DFT results

At the SevenNet-l3i5 (machine-learned potential) level, PbCdF4 (space group P4/mmm) (+1.5% uniaxial strain along [110]) shows a volume of 15.9 Å³/atom.